| crystal | symmetry | system | theory | result |
|---|---|---|---|---|
| CsK3Au4 | Im-3m | - | MS2 | energy of mixing from CsAu and KAu in the Pm-3m structure 20.83 meV/atom |
| MoNi9Ga2 | P4/mmm | neutral Mo vacancy, 48-atom cell | r2SCAN meta-GGA | mean outward shift of the defect site's first shell of neighbours -0.033 Å; largest shift of a host atom 0.063 Å |